DFT results

Within DFT-PBEsol, HfPd$_2$Ag$_2$ (Cmmm) is found to have a modulus of elasticity in shear of 60 GPa and a Young's modulus E of 160 GPa.
Within r2SCAN+rVV10, Li2MgSnSe4 (P21) is found to have a modulus of elasticity in shear of 13 GPa and a Young's modulus E of 36 GPa.
Within r2SCAN+rVV10, In$_2$SeS$_2$ (R-3m) is found to have a modulus of elasticity in shear of 24 GPa and a Young's modulus E of 59 GPa.
Al$_2$W$_3$N$_6$ (P6$_3$22) was studied in DFT-r2SCAN, where its modulus of elasticity in shear equals 219 GPa and its Young's modulus E equals 529 GPa.
MgSi$_2$B$_{12}$ (Pnma) was studied in DFT-r2SCAN, where its modulus of elasticity in shear equals 150 GPa and its Young's modulus E equals 348 GPa.
Within DFT-r2SCAN, Na$_3$Ga$_3$As$_4$O$_{12}$ (F-43c) is found to have a modulus of elasticity in shear of 15 GPa and a Young's modulus E of 41 GPa.
Within DFT-r2SCAN, CaTi2MoN4 (P63/mmc) is found to have a modulus of elasticity in shear of 130 GPa and a Young's modulus E of 332 GPa.
Within r2SCAN+rVV10, ordered Sc$_2$Se$_{1.5}$S$_{1.5}$ (P2$_1$/m) is found to have a modulus of elasticity in shear of 28 GPa and a Young's modulus E of 70 GPa.